Computed values

Compound, Symmetry, Case, Theory, Result
Y₂CoMnCSi₂, #8, under uniaxial strain of -3% in the [001] direction, r2SCAN, longest Co–X distance (X = first-shell neighbor) 1.826 angstrom; average transverse strain 0.768 %
MgTa₄InC₂, #187, -, HSE06, DOS within ~0.2 eV of E_F 0.303 states/eV per atom